DFT results

a-InGaZnO₄ cooled at a rate of 270 × 10¹² K/s, In atom (neighbours O at 2.06, 2.12, 2.15 and 2.16 Å; nearest metal Zn at 2.82 Å; 2.1 Å from the defect) at an O vacancy holding one H (charge 0; as H on metal; the missing O was bonded to 1 In, 1 Ga and 1 Zn; nearest metals Zn at 1.7 Å, In at 2.1 Å, Ga at 2.5 Å, Zn at 3.2 Å and Zn at 3.5 Å); HSE06 on r²SCAN geometries (remark: not checked against measurements; a learned potential made the glass; this method's Ga and In couplings were 30 to 70% too small in two measured radicals; the isotropic part lacks core polarization; this form is never the stable one in HSE06); A_iso(¹¹⁵In): 1191 MHz; principal hyperfine parameter Aii of ¹¹⁵In (smallest in magnitude): 1120 MHz; ¹¹⁵In hyperfine interaction along the principal axis of second-strongest coupling: 1132 MHz; largest-magnitude principal value of the ¹¹⁵In hyperfine tensor: 1321 MHz